ordinary bond between two As atoms in the near-interface region of Al2O3 on (001)-oriented, As-terminated In0.5Ga0.5As, 1.2 Å into the In0.5Ga0.5As from interface 1, the upper As-terminated (001) face of In0.5Ga0.5As against Al2O3, total charge 0, reaction: among the atoms of As-As + H2O, a step that breaks As-Al and O-H and forms As-H / DFT-HSE06 (remark: one path at one site in one model; a more direct path may be much lower; not checked against measurements) / energy of the transition state relative to the neutral site alone and H2O in the gas: 0.46 eV
near-interfacial oxygen vacancy in the Si4O5N2/Si(001) system, 1.9 Å into the amorphous Si4O5N2 from interface 1, total charge 0, reaction: among the atoms of Si-Si + H2O, a step that breaks Si-Si and O-H and forms Si-H and Si-H / r²SCAN+rVV10 (remark: one path at one site in one model; a more direct path may be much lower; not checked against measurements) / energy of the transition state relative to the neutral site alone and H2O in the gas: 1.20 eV
a regular Si-N bond near the interface of Si3N4 on Si(001), 0.5 Å into the Si from interface 1, total charge 0, reaction: Si-N + H2O → Si-OH + H-N / DFT-HSE06 (remark: one path at one site in one model; not checked against measurements) / energy of the transition state relative to the neutral site alone and H2O in the gas: 0.92 eV / energy of the final state relative to the neutral site alone and H2O in the gas: 0.25 eV
regular Si-N bond near the interface of nitrided SiO2 on 4H-SiC(11-20), 0.8 Å into the 4H-SiC from interface 1, total charge 0, reaction: among the atoms of Si-N + H2O, a step that breaks Si-O and O-H and forms Si-O, Si-O and N-H / RPBE (remark: one path at one site in one model; a more direct path may be much lower; not checked against measurements) / energy of the transition state relative to the neutral site alone and H2O in the gas: 2.82 eV
regular Ga-O bonding site near the all-amorphous interface of Al2O3 on InGa3Zn2O8, 0.9 Å into the amorphous InGa3Zn2O8 from interface 2, total charge 0, reaction: Ga-O + H2O → Ga-OH + H-O / r²SCAN+rVV10 (remark: one path at one site in one model; not checked against measurements) / energy of the transition state relative to the neutral site alone and H2O in the gas: 0.63 eV / energy of the final state relative to the neutral site alone and H2O in the gas: -0.18 eV
regular Al-O bond near the interface of Al2O3 on GaN(0001), 1.6 Å into the amorphous Al2O3 from interface 1, the Ga face, (0001), of GaN against Al2O3, total charge 0, reaction: Al-O + H2O → Al-OH + H-O / r²SCAN+rVV10 (remark: one path at one site in one model; the bonds that change differ from those named; a higher saddle may be missing; more than one step, with one saddle converged; not checked against measurements) / energy of the transition state relative to the neutral site alone and H2O in the gas: 0.94 eV
regular Hf-O bonding site near the all-amorphous interface of HfO2 on SiO2, 2.1 Å into the amorphous HfO2 from interface 1, total charge 0, reaction: among the atoms of Hf-O + H2O, a step that breaks Hf-O, Hf-O, Hf-O and O-H and forms Hf-O, Hf-O, Hf-O, Hf-O, Hf-O and O-H / RPBE (remark: one path at one site in one model; a more direct path may be much lower; not checked against measurements) / energy of the transition state relative to the neutral site alone and H2O in the gas: 2.54 eV
regular Al-O bonding site near the all-amorphous interface of Al2O3 on InGaZn4O7, 2.9 Å into the amorphous Al2O3 from interface 1, total charge 0, reaction: Al-O + H2O → Al-OH + H-O / RPBE (remark: one path at one site in one model; the bonds that change differ from those named; more than one step, with one saddle converged; not checked against measurements) / energy of the transition state relative to the neutral site alone and H2O in the gas: 2.49 eV
a regular Al-Sn bond near the interface of amorphous Al2O3 on SnO(001), 0.7 Å into the SnO from interface 1, total charge 0, reaction: Al-Sn + H2O → Al-OH + H-Sn / HISS (remark: one path at one site in one model; an end point may not be fully relaxed; not checked against measurements) / energy of the transition state relative to the neutral site alone and H2O in the gas: 1.97 eV / energy of the final state relative to the neutral site alone and H2O in the gas: 0.35 eV
regular Zn-O bonding site near the all-amorphous interface of HfO2 on InGaZn4O7, 0.2 Å into the amorphous HfO2 from interface 1, total charge 0, reaction: among the atoms of Zn-O + H2O, a step that breaks O-Hf and O-H and forms Ga-O, Zn-O, Zn-O, O-Hf and O-H / DFT-r2SCAN (remark: one path at one site in one model; a more direct path may be much lower; not checked against measurements) / energy of the transition state relative to the neutral site alone and H2O in the gas: 0.49 eV
a regular Si-O bond near the interface of SiO2 on Si(001), 0.7 Å into the amorphous SiO2 from interface 1, total charge 0, reaction: among the atoms of Si-O + H2O, a step that breaks O-H and forms Si-O and O-H / DFT-r2SCAN (remark: one path at one site in one model; a more direct path may be much lower; not checked against measurements) / energy of the transition state relative to the neutral site alone and H2O in the gas: 1.30 eV
a regular Al-O bond near the interface of amorphous Al2O3 on amorphous SiO2, 0.6 Å into the amorphous Al2O3 from interface 1, total charge 0, reaction: Al-O + H2O → Al-OH + H-O / DFT-r2SCAN (remark: one path at one site in one model; the bonds that change differ from those named; an end point may not be fully relaxed; more than one step, with one saddle converged; not checked against measurements) / energy of the transition state relative to the neutral site alone and H2O in the gas: -0.02 eV